VOCl [#59] | r²SCAN+D3(BJ) | longest V bond length in the first coordination shell 2.368 angstrom
TaVSe5 [#6], (001)-plane biaxial strain: +2% | PBE+D3(BJ) | longest V bond length in the first coordination shell 2.349 angstrom | perpendicular strain ε⊥ along the (001) normal -0.487 %
Ta2NbVO10 [#6], (001)-plane biaxial strain: -0.8% | DFT-r2SCAN | longest V bond length in the first coordination shell 2.048 angstrom | perpendicular strain ε⊥ along the (001) normal 0.685 %
V2TaNbO8 [#44] | DFT-PBE | longest V bond length in the first coordination shell 2.038 angstrom
Ti2VMoSi8 [#21] | DFT-PBE | longest V bond length in the first coordination shell 2.754 angstrom
Ta3VO10 [#38], (100)-plane biaxial strain: +0.75% | DFT-PBE | longest V bond length in the first coordination shell 1.973 angstrom | perpendicular strain ε⊥ along the (100) normal -0.060 %
V2GeO4F2 [Pnma], +2% biaxial strain in the (100) plane | DFT-r2SCAN | longest V bond length in the first coordination shell 2.032 angstrom | perpendicular strain ε⊥ along the (100) normal -2.683 %
TiVO4 [#11], (100)-plane biaxial strain: -1.5% | DFT-PBE | longest V bond length in the first coordination shell 1.918 angstrom | perpendicular strain ε⊥ along the (100) normal 1.626 %
VW2NbS8 [#25] | PBE+D3(BJ) | longest V bond length in the first coordination shell 2.381 angstrom
W2MoVS8 [Pmm2], -3% biaxial strain in the (010) plane | PBE+D3(BJ) | longest V bond length in the first coordination shell 2.346 angstrom | perpendicular strain ε⊥ along the (010) normal 1.067 %
HfV3Si4 [#25] | DFT-PBE | longest V bond length in the first coordination shell 3.161 angstrom
TaNbV [#74], (001)-plane biaxial strain: -1.5% | DFT-PBE | longest V bond length in the first coordination shell 2.616 angstrom | perpendicular strain ε⊥ along the (001) normal 1.669 %